Simulation summary

At the SCAN level, CaSiTeO$_{6}$ (No. 149) shows a density of 4.58 g cm⁻³.
According to r2SCAN meta-GGA, WZ GaAs has a density of 5.28 g cm⁻³, a ΔE vs. competing phases of 11 meV/atom and an atomisation energy per atom of 3.30 eV/atom. In the lab, GaAs (F-43m) shows a density of 5.3165 g/cm³ (300 K) and a cohesive energy of 651 kJ/mol (298 K, from formation enthalpies).
According to r2SCAN meta-GGA, Y$_{3}$Rh$_{2}$Si$_{3}$ (No. 63) has a density of 6.05 g cm⁻³, a ΔE vs. competing phases of 2 meV/atom, an atomisation energy per atom of 5.71 eV/atom and a D(E$_{F}$) of 0.47 per eV per atom.
At the r2SCAN meta-GGA level, Ba$_{2}$Ru$_{3}$O$_{10}$ (No. 12) shows a density of 6.29 g cm⁻³, a ΔE vs. competing phases of 24 meV/atom, an atomisation energy per atom of 5.13 eV/atom and a D(E$_{F}$) of 0.32 per eV per atom.
At the r2SCAN meta-GGA level, Ca2AuSi2 (Immm) shows a density of 5.18 g cm⁻³, a ΔE vs. competing phases of 127 meV/atom, an atomisation energy per atom of 3.96 eV/atom and a D(E$_{F}$) of 0.38 per eV per atom.
At the r2SCAN meta-GGA level, MnSn (No. 191) shows a density of 7.18 g cm⁻³, a ΔE vs. competing phases of 10 meV/atom, an atomisation energy per atom of 3.29 eV/atom and a D(E$_{F}$) of 0.41 per eV per atom.
At the r2SCAN meta-GGA level, CuCd2InSe4 (Cm) shows a density of 5.60 g cm⁻³, a ΔE vs. competing phases of 29 meV/atom and an atomisation energy per atom of 2.95 eV/atom.
According to r2SCAN meta-GGA, MoGe (No. 198) has a density of 9.12 g cm⁻³, a ΔE vs. competing phases of 73 meV/atom, an atomisation energy per atom of 4.83 eV/atom and a D(E$_{F}$) of 0.67 per eV per atom.
According to r2SCAN meta-GGA, La$_{2}$Fe$_{2}$Co$_{15}$ (No. 166) has a density of 8.37 g cm⁻³, a ΔE vs. competing phases of 54 meV/atom, an atomisation energy per atom of 4.65 eV/atom and a D(E$_{F}$) of 0.73 per eV per atom.
At the r2SCAN meta-GGA level, A15 V3Sb (Pm-3n) shows a density of 7.73 g cm⁻³, a ΔE vs. competing phases of -70 meV/atom, an atomisation energy per atom of 4.42 eV/atom and a D(E$_{F}$) of 0.42 per eV per atom.
At the r2SCAN meta-GGA level, TiVN (No. 129) shows a density of 5.69 g cm⁻³, a ΔE vs. competing phases of -23 meV/atom, an atomisation energy per atom of 6.06 eV/atom and a D(E$_{F}$) of 0.43 per eV per atom.
At the r2SCAN meta-GGA level, Sc$_{2}$NCl (No. 166) shows a density of 3.87 g cm⁻³, a ΔE vs. competing phases of 120 meV/atom, an atomisation energy per atom of 5.38 eV/atom and a D(E$_{F}$) of 0.37 per eV per atom.
At the r2SCAN meta-GGA level, MgBe$_{2}$Se$_{3}$ (No. 36) shows a density of 3.89 g cm⁻³, a ΔE vs. competing phases of 34 meV/atom and an atomisation energy per atom of 3.90 eV/atom.
According to r2SCAN meta-GGA, FeTiTe (No. 216) has a density of 7.70 g cm⁻³, a ΔE vs. competing phases of 150 meV/atom and an atomisation energy per atom of 4.28 eV/atom.
At the r2SCAN meta-GGA level, Cu$_{11}$Mn$_{13}$O$_{32}$ (No. 12) shows a density of 5.64 g cm⁻³, a ΔE vs. competing phases of 8 meV/atom and an atomisation energy per atom of 4.71 eV/atom.
At the r2SCAN+U level, FeVO$_{4}$ (No. 109) shows a density of 4.69 g cm⁻³ and a ΔE vs. competing phases of 88 meV/atom. Measurements on FeVO4 (phase not stated) find a density of 3.65 g/cm³ (crystalline phase).
According to r2SCAN meta-GGA, HfZr$_{3}$O$_{8}$ (No. 121) has a density of 7.14 g cm⁻³, a ΔE vs. competing phases of 32 meV/atom and an atomisation energy per atom of 7.57 eV/atom.
According to r2SCAN meta-GGA, Mn$_{2}$ZnGa (No. 123) has a density of 7.14 g cm⁻³, a ΔE vs. competing phases of -14 meV/atom, an atomisation energy per atom of 2.88 eV/atom and a D(E$_{F}$) of 0.40 per eV per atom.
According to r2SCAN meta-GGA, SrAlSiH (No. 156) has a density of 3.12 g cm⁻³, a ΔE vs. competing phases of -54 meV/atom and an atomisation energy per atom of 3.62 eV/atom.
At the r2SCAN meta-GGA level, Ni$_{6}$GaSi (No. 123) shows a density of 8.70 g cm⁻³, a ΔE vs. competing phases of -1 meV/atom, an atomisation energy per atom of 4.79 eV/atom and a D(E$_{F}$) of 0.63 per eV per atom.
At the r2SCAN meta-GGA level, ScMnSi (No. 189) shows a density of 4.30 g cm⁻³, a ΔE vs. competing phases of 8 meV/atom, an atomisation energy per atom of 4.65 eV/atom and a D(E$_{F}$) of 0.56 per eV per atom. Experiment gives it a density of 4.44 g/cm³ (Fe2P type, X-ray density, X-ray diffraction).
At the r2SCAN meta-GGA level, KInSe$_{2}$ (No. 140) shows a density of 4.49 g cm⁻³, a ΔE vs. competing phases of -75 meV/atom and an atomisation energy per atom of 3.19 eV/atom.
According to r2SCAN+U, MgZnFe$_{4}$O$_{8}$ (No. 160) has a density of 4.92 g cm⁻³ and a ΔE vs. competing phases of 7 meV/atom.
At the r2SCAN meta-GGA level, V3Al2C (P4132) shows a density of 4.97 g cm⁻³, a ΔE vs. competing phases of 26 meV/atom, an atomisation energy per atom of 5.27 eV/atom and a D(E$_{F}$) of 0.52 per eV per atom.